Compound & Symmetry & System & Method & Remark & Result \\
\hline
lone Fe adatom on an octahedrally coordinated (1T) HfS2 monolayer & - & - & transition-state theory on r2SCAN+rVV10 & this method missed its lab check on barriers; may depend on the cell and k-mesh; assumes that the spin changes freely along the path & hopping rate per path in the easiest direction at 25 °C 1.1e-07 s⁻¹; hopping rate per path in the easiest direction at 100 °C 0.0010 s⁻¹; hopping rate per path in the easiest direction at 250 °C 34 s⁻¹; hopping rate per path in the easiest direction at 400 °C 11000 s⁻¹ \\
near-interface Si dangling-bond defect backed by one Si and two O in SiO2 on Si(110) & - & 1.4 Å into the amorphous SiO2 from interface 1, total charge 0, reaction: Si• + NH3 → Si-NH2 + H & r2SCAN+rVV10 & one path at one site in one model; the bonds that change differ from those named; the released atom ends up bonded, not free; only one step of a longer route, starting from an intermediate; not checked against measurements & energy of the transition state with respect to the neutral dangling bond plus free NH3 0.04 eV \\
β-Si3N4 (0001) surface without adsorbates & - & Si atom (in C4H9Si; bonded to 4 C) of reacted SiMe4 (split into C4H9Si (on Si) and 3 × H (on N)), coverage 0.67 per nm² & r2SCAN+rVV10 & the surface is metastable, as it has a lower form; other products may be lower & min. Si-C bond distance 1.88 Å; longest Si–C bond length 1.92 Å; height above the topmost non-hydrogen atom of the adsorbate-free surface 1.9 Å \\
HCO on CO-precovered Mo(110) (7.1 CO/nm²) & - & 1.12 nm² cell & rev-vdW-DF2 & the layer rearranges into a higher form than its reference, and a lower one may exist & adsorbate net charge from Bader charge analysis -1.06 e; Δφ on adsorption -0.34 eV; ω_max of the adsorbate (harmonic) 2968 cm^-1 \\
CdTe & - & Mg incorporated on the Cd sublattice & DFT-HSE06 & - & shortest Mg–Te bond length, q = 0 2.77 Å; magnesium displacement from the lattice site in the 0 charge state 0.03 Å \\
amorphous InGaZnO_x (In/Ga/Zn molar ratio 1/1/2) & - & O atom (bonded to 3 In and 1 Zn at 1.95 to 2.23 Å), defect-free, quenched sample 8 & DFT-r2SCAN & such values missed their lab check; a learned potential made the glass & NQCC C_Q for ¹⁷O -1.76 MHz; quadrupolar asymmetry 0.45 \\
Cu diffusion along the coherent interface of Al(111) with Ti-terminated TiN(111) & - & matched at 1:1 surface cells, rotated by 0°, TiN strained by -5.6% and -5.6% & RPBE & the same calculation in r2SCAN missed its lab check; an idealized interface & energy of substitutional Cu above the most favourable Cu configuration there 0.00 eV; ΔE(Cu_Al–V_Al) vs. the lowest-energy Cu configuration there 0.67 eV \\
MoN & Pnma & Be dissolved, rich limits set by the pure elements or spontaneous vacancies, ignoring other compounds & PBEsol on r2SCAN geometries & not checked against measurements; the perfect host can distort, which makes this less sure; this route is in doubt & activation energy for interstitial diffusion at equilibrium under Mo-rich conditions, referenced to the most stable site 4.63 eV; activation energy for interstitial diffusion at equilibrium under N-rich conditions, referenced to the most stable site 5.70 eV \\